Calculated properties

| compound | system | method | remark | plane-resolved DOS at E = E_F in cation plane no. 7 [per eV per cation] | plane-resolved DOS at E = E_F in cation plane no. 8 [per eV per cation] |
|---|---|---|---|---|---|
| ferroelectric Pca2_1 Hf0.5Zr0.5O2(001) film sandwiched between W(110) electrodes under short-circuit conditions | N = 8 cation planes, ordered solid solution, bcc W coherently strained to the film, abrupt single-domain slab, polarization measured from cubic Fm-3m fluorite, P along bottom→top, one H atom inserted between cation planes 2 and 3 from the bottom, one H per 79 Å² in-plane, neutral cell, planes indexed from the interface the polarization points away from | r2SCAN+rVV10 | not checked against measurements | 0.0081 | 0.21 |
| ferroelectric Pca2_1 Hf0.5Zr0.5O2(001) film sandwiched between Mo(110) electrodes under short-circuit conditions | 8 cation planes thick, ordered alloy, bcc Mo strained to fit the film, abrupt single-domain model, polarization counted from cubic fluorite, polarized from bottom to top, with one added H atom in the bottom electrode, one per 79 Å², neutral cell, planes counted from the interface that the polarization points away from | r2SCAN+rVV10 | not checked against measurements | 0.0078 | 0.15 |